DFT results

When the gas-phase dissociative ionization e⁻ + AsMe2(OSiMe3) → AsMe(OSiMe3) + CH3⁺ + 2 e⁻ is calculated with ωB97M-V//ωB97X-D3(BJ) (remark: not checked against measurements), the thermochemical threshold E_th(0 K) is 12.46 eV.

When an O atom (bonded to 2 In and 2 Zn; 3.59 Å from the defect) at interstitial H (charge -1; as H on metal; nearest metals Zn at 1.9 Å, In at 1.9 Å, Zn at 2.1 Å, Zn at 2.2 Å and In at 3.4 Å) in amorphous InGaZnO_x (In/Ga/Zn molar ratio 2/1/3) is calculated with HSE06 on r²SCAN geometries (remark: such values missed their lab check; a learned potential made the glass; usually not the lowest form at this charge; includes a lasting rearrangement of the glass), the electric quadrupole coupling constant C_Q of the O-17 nucleus is 3.39 MHz.

When F on O's site in amorphous In-Ga-Zn oxide (In:Ga:Zn = 1:4:1) (mean over sites) is calculated with HSE06 (relaxed in HSE06) (remark: a learned potential made the glass; not checked against measurements; some of the neutral vacancies are shallow in r2SCAN, and may ionise in a larger cell), the Fermi level, counted upwards from the conduction band minimum, at which the ion takes two electrons and parts into a neutral O vacancy and a distant ion (charge +1) is 0.27 eV.

We ran r²SCAN molecular dynamics on the recoil ejection of W from the surface of W(110) with 0.5 ML O in threefold hollows, (2×1) (W launched straight out along the surface normal, 10×W-W + 2×W-O bonds, 1.14 Å under the highest atom, A = 1.13 nm², T = 0 K) (remark: this method missed its lab check on differences between elements' cohesive energies; the free atom's calculated spin isn't the real one's; it probably has to squeeze past another atom; from the kinematics of one elastic head-on hit from behind, so not a sputtering threshold) and found that its minimum He ion energy needed to transfer the threshold recoil energy is 166 eV, its minimum Ne ion energy needed to transfer the threshold recoil energy is 38.9 eV, its minimum Ar ion energy needed to transfer the threshold recoil energy is 23.6 eV, its minimum Kr ion energy needed to transfer the threshold recoil energy is 16.1 eV, its minimum Xe ion energy needed to transfer the threshold recoil energy is 14.3 eV and its electron energy at which the maximum energy transfer T_max equals the threshold recoil energy is 692 keV.

We ran BEEF-vdW on rev-vdW-DF2 geometries on an ordered monolayer of the phosphonic acid C8H19O3P (R-PO(OH)2 → RPO3* + H2, R = octyl) on bare NiAl(110) (4.33 molecules per nm², 1 per cell) (remark: not checked against measurements) and found that its SAM formation energy per molecule vs the unfunctionalized surface and gas-phase precursor (negative if exothermic) is -2.28 eV and its work function of the bare surface is 4.93 eV.

We ran TASK on r²SCAN geometries on MgZnO2 (Pmc21) with Cl on 1.56% of the O sites (6.6×10²⁰ cm⁻³) (ordered alloy, periodic array of neutral dopants, site beside 2 Mg and 2 Zn, at the undoped r2SCAN lattice, site symmetry m, no spin-orbit coupling) (remark: not checked against measurements; another form is close in energy, and other methods may prefer it) and found that its penetration of the Fermi level into the conduction band is 0.679 eV.

We ran DFT (LDA) on non-polar orthorhombic (Pbcn) HfO2 with S on 1.56% of the anion sites (fully relaxed Hf32O63S supercell) (remark: not checked against measurements) and found that its energy relative to the polar orthorhombic Pca2_1 phase is 105.6 meV per formula unit.

When (La, V) co-doped monoclinic HfO2 (P21/c) with 6.25% La and 6.25% V on the cation sites (fully relaxed, single Hf28La2V2O64 SQS) is calculated with hybrid DFT (HSE06) (remark: not checked against measurements), the calculated energy band gap (counting any defect levels) is 3.6 eV.

We ran rev-vdW-DF2 on the HfSi(210) surface reaction HfBr3* → HfBr2* + Br* (Si-terminated slab, cell edges b < c < a) (remark: the saddle has no imaginary mode on a rigid slab) and found that its length of the breaking Hf-Br bond in the transition state is 3.74 Å, its net QTAIM charge on the adsorbate in the transition state is -0.52 e and its zero-point energy correction to the forward activation energy is -0.01 eV.

When the reaction Al(CH3CH(CH2)CH3)3* → Al(CH3CH(CH2)CH3)2* + CH3CH(CH2)CH3* on Al/Sc-terminated Al3Sc(111) precovered with 2.5 CH3CH(CH2)CH3 per nm² (simulation cell of 2.03 nm² in the surface plane) is calculated with rev-vdW-DF2, the length of the breaking Al-C bond in the transition state is 2.78 Å, the rigid-slab imaginary frequency at the first-order saddle point, given as a positive number is 76 cm-1, the net QTAIM charge on the adsorbate in the transition state is -1.02 e and the zero-point energy correction to the forward activation energy is 0.03 eV.

When an In atom (bonded to 4 O; 3.49 Å from the defect) at interstitial H (charge -1; as H on metal; nearest metals Zn at 1.7 Å, Zn at 1.7 Å, Zn at 2.1 Å, In at 3.4 Å and Zn at 3.5 Å) in amorphous In-Zn oxide (In:Zn = 1:1) is calculated with DFT (r2SCAN) (remark: not checked against measurements; a learned potential made the glass; usually not the lowest form at this charge; includes a lasting rearrangement of the glass; without the cell's charged background, about 0.2 eV higher per unit of positive charge; with the core hole its sign may differ), the initial-state In 1s binding energy relative to the average for indium in the defect-free film is 0.49 eV and the initial-state In 1s core-level binding energy shift relative to the same atom in the defect-free structure is 0.07 eV.

When the reaction Hf(tfac)* + F* + Htfac(g) → Hf(tfac)2* + HF(g) (tfac = trifluoroacetylacetonate) at a top Hf atom (originally bonded to 6 F; already out on the surface, 6.3 Å from its lattice site) on fluorinated (-111) surface of monoclinic HfO2 with 18.3 F atoms per nm² (reconstructed surface, 1.31 nm² cell) is calculated with HSE06-D3(BJ)//r²SCAN+rVV10 (remark: not checked against measurements; crowded by its periodic images; the surface has many rebuilt forms, and lower ones may exist; the surface is metastable, as it has a lower form), the reaction energy of the ligand uptake step is -0.65 eV.